amorphous InGaZnO4 (cooled at 3 K/ps), Ga atom (bonded to 5 O; to 4 O without the defect; 2.39 Å from the defect) at interstitial H (charge -1; as a hydroxyl; nearest metals Ga at 2.4 Å, In at 2.5 Å, In at 2.8 Å, In at 3.2 Å and Zn at 3.3 Å) / DFT (r2SCAN) (remark: not checked against measurements; a learned potential made the glass; it may ionize in a larger cell; metals trap two of the electrons, and in HSE06 such forms are almost never as stable as charge +1; includes a lasting rearrangement of the glass; without the cell's charged background, about 0.2 eV higher per unit of positive charge; with the core hole its sign may differ) / initial-state Ga 1s core-level binding energy shift relative to the Ga average in the defect-free film -0.10 eV / initial-state Ga 1s core-level binding energy shift relative to the same atom in the defect-free structure -0.11 eV